Simulation summary

Crystal	Space group	Functional	Remark	Formation energy [eV per atom]	expt.
monoclinic MnCoO4	C2/m, no. 12	r2SCAN+D3(BJ)	-	-1.48	-
orthorhombic Na3PS4	Pmn2_1, no. 31	N12	-	-0.79	-
tetragonal Ca2AsH	P4/nmm, no. 129	LDA	doubtful: it includes the strain energy of another functional's geometry	-1.04	-
monoclinic Ca4Bi2AsPO12	Cm, no. 8	PBEsol	-	-2.40	-
lanarkite (Pb2SO5)	-	PBEsol	-	-1.45	formation enthalpy -1157.4 kJ/mol (lanarkite, 298.15 K)
tetragonal Sr4PbS5	I4/mmm, no. 139	GAM	-	-1.57	-
HfTa2C2	Immm	WC	doubtful: it includes the strain energy of another functional's geometry	-0.78	-
monoclinic Ta3Nb5Co8	Cm, no. 8	r2SCAN	-	-0.09	-
Hf5BN4	I4/m	r2SCAN	-	-1.80	-
HfTi2AlN	Cmcm	SevenNet-l3i5 (machine-learned potential)	-	-1.01	-
orthorhombic ScTi3AsP	Amm2, no. 38	MS-PBEl	doubtful: it includes the strain energy of another functional's geometry	-1.00	-
RhPdAgIn	F-43m	r2SCAN	-	-0.30	-
tetragonal TiZn	P4/mmm, no. 123	MS-B86bl	doubtful: it includes the strain energy of another functional's geometry	-0.22	-
half-Heusler ZrIrAs	-	SevenNet-l3i5 (machine-learned potential)	-	-0.91	-
tetragonal Ta6Ir5Ru3Al2	I4mm, no. 107	vdW-DF2	doubtful: it includes the strain energy of another functional's geometry	-0.54	-
trigonal RuRhCoAl	P3m1, no. 156	PET-OMat-S (machine-learned potential)	-	-0.19	-
monoclinic HfScAl3	C2, no. 5	PBEsol	-	-0.41	-
trigonal Pb2CdSe2Te	P-3m1, no. 164	LAK	doubtful: it includes the strain energy of another functional's geometry	-0.57	-
orthorhombic CdSnSCl2	Cmcm, no. 63	r2SCAN	doubtful: it includes the strain energy of another functional's geometry	-1.04	-
rhombohedral TlO3Cl	R3m, no. 160	LDA	-	-0.57	TlO3Cl (phase not stated): formation enthalpy -134 kJ/mol (298 K)
orthorhombic Sr2La2O5	Cmce, no. 64	vdW-DF-C09	doubtful: it includes the strain energy of another functional's geometry	-3.39	-
Y2Sc2AlN5	C2/m	PBEsol	-	-1.69	-
monoclinic Hf3Zr3Fe8In2	Cm, no. 8	PET-OMat-S (machine-learned potential)	-	-0.18	-
monoclinic Nb4Te5S	Cm, no. 8	MACE-MPA-0 (machine-learned potential)	-	-0.55	-
monoclinic PdNb2Te6	C2/m, no. 12	r2SCAN+rVV10	-	-0.47	-
orthorhombic Th4N2Bi2SO	C222, no. 21	LAK	-	-1.89	-
tetragonal U2O2Te	I4/mmm, no. 139	PBEsol	-	-2.14	-
tetragonal Sn5CGe4	I-4, no. 82	r2SCAN	-	0.23	-
monoclinic V5Pd7	C2/m, no. 12	TM	doubtful: it includes the strain energy of another functional's geometry	-0.21	-
tetragonal V4Cr5	I4/mmm, no. 139	mBEEF	doubtful: it includes the strain energy of another functional's geometry	0.09	-
tetragonal Sc3PdGa2	P4/mmm, no. 123	r2SCAN+SOC	-	-0.76	-
Ta4GaAlC2	P-6m2	r2SCAN-L	doubtful: it includes the strain energy of another functional's geometry	-0.55	-